Computed values

* B-vanadium(V) oxide in No. 15, Hf on the vanadium site, 25% Hf substitution: hybrid DFT (HSE06) calculated ε(lowest unoccupied) − ε(highest occupied) 1.900 eV, total spin magnetic moment of the cell 1 μB, highest spin moment of any atom 0.514 μB
* Rb$_2$PdF$_2$Cl$_2$ in No. 65, S on the Cl site, 1 in every 8 substituted: DFT-PBEsol calculated ε(lowest unoccupied) − ε(highest occupied) 0.242 eV
* pyrite-type lead(IV) oxide in No. 205, Au on the Pb site, 1 in every 8 substituted: hybrid DFT (HSE06) calculated ε(lowest unoccupied) − ε(highest occupied) 0.000 eV
* TiSe5 in Cmcm, Bi substituting for Se (3-fold site), 3.33% Bi: DFT (LDA) calculated ε(lowest unoccupied) − ε(highest occupied) 0.000 eV
* ordered In$_{0.6}$Al$_{0.4}$As$_{0.8}$Sb$_{0.2}$ in No. 5: DFT (LDA) calculated ε(lowest unoccupied) − ε(highest occupied) 0.034 eV
* 2H-tin(IV) sulfide, N on the S site, 1 in every 18 substituted: rev-vdW-DF2 calculated ε(lowest unoccupied) − ε(highest occupied) 0.250 eV
* PbSn$_2$S$_3$ in No. 164: hybrid DFT (HSE06) calculated ε(lowest unoccupied) − ε(highest occupied) 0.157 eV
* BiSO in No. 139: DFT (LDA) calculated ε(lowest unoccupied) − ε(highest occupied) 0.165 eV
* In2Al2PSb3 in Pm, neutral In vacancy (next to 1 P and 3 Sb), 32-atom cell: DFT-PBEsol calculated ε(lowest unoccupied) − ε(highest occupied) 0.000 eV
* SbSe in No. 12, neutral Se self-interstitial, 36 atoms/cell: PBEsol+D3 calculated ε(lowest unoccupied) − ε(highest occupied) 0.000 eV
* BaTiV$_2$O$_8$ in No. 12, neutral vanadium-on-Ti antisite defect, 48 atoms/cell: DSH calculated ε(lowest unoccupied) − ε(highest occupied) 5.161 eV, total spin magnetic moment of the cell 1 μB, highest spin moment of any atom 0.879 μB
* In$_4$Ga$_3$P$_6$As in No. 44, neutral P vacancy (site 3 of 6), 28 atoms/cell: DFT (LDA) calculated ε(lowest unoccupied) − ε(highest occupied) 0.000 eV
* WMo$_2$VTe$_8$ in No. 156, neutral Te self-interstitial, 36 atoms/cell: r²SCAN+rVV10 (remark: doubtful: the cells may differ in a second way, such as a distortion that only some of them made, so their differences needn't come from the stated change) calculated ε(lowest unoccupied) − ε(highest occupied) 0.069 eV
* Zr6PTe29 in Amm2: HSE06+D3(BJ) calculated ε(lowest unoccupied) − ε(highest occupied) 0.000 eV
* ordered Sn$_{0.75}$Ge$_{0.25}$S$_{0.75}$Se$_{1.25}$ in No. 156: optB86b-vdW calculated ε(lowest unoccupied) − ε(highest occupied) 0.135 eV
* NiSe$_2$V$_2$O$_{10}$ in No. 2, neutral O vacancy (site 5 of 5), 30 atoms/cell: hybrid DFT (HSE06) calculated ε(lowest unoccupied) − ε(highest occupied) 2.476 eV, total spin magnetic moment of the cell 6 μB, highest spin moment of any atom 1.747 μB
* SnSi$_6$Ge$_7$ in No. 8, neutral Si vacancy (site 4 of 6), 42 atoms/cell: DFT (LDA) calculated ε(lowest unoccupied) − ε(highest occupied) 0.000 eV
* In4As3Sb in I-42m, P substituting for As (site 2 of 2), 1 in 12: N12 calculated ε(lowest unoccupied) − ε(highest occupied) 0.000 eV
* 24R-silicon carbide, Re on the Si site (site 6 of 8), 12.5% Re substitution: DFT (r2SCAN) (remark: doubtful: the moment doesn't fit the electron count, so bands are partly filled on this k-mesh) calculated ε(lowest unoccupied) − ε(highest occupied) 0.000 eV
* nickel(II) oxide in No. 225, C on the O site, 1 in every 16 substituted: r²SCANh (remark: not the ground state; doubtful: the cell's symmetry or starting geometry may have kept it from a lower structure) calculated ε(lowest unoccupied) − ε(highest occupied) 0.000 eV
* TiPtS$_3$Se in No. 156, P on the S site (site 3 of 3), 1 in every 12 substituted: vdW-DF-C09 calculated ε(lowest unoccupied) − ε(highest occupied) 0.000 eV
* ordered Zr$_{0.25}$Ti$_{0.75}$Te$_2$, neutral Ti vacancy in a sheet, 36 atoms/cell: HISS calculated ε(lowest unoccupied) − ε(highest occupied) 0.000 eV
* Ge$_3$P$_4$ in No. 215, neutral interstitial Cu, 28 atoms/cell: SG4 calculated ε(lowest unoccupied) − ε(highest occupied) 0.000 eV
* La$_3$CrAlS$_7$ in No. 173, neutral interstitial O, 24 atoms/cell: DFT-PBEsol (remark: doubtful: the moment doesn't fit the electron count, so bands are partly filled on this k-mesh) calculated ε(lowest unoccupied) − ε(highest occupied) 0.000 eV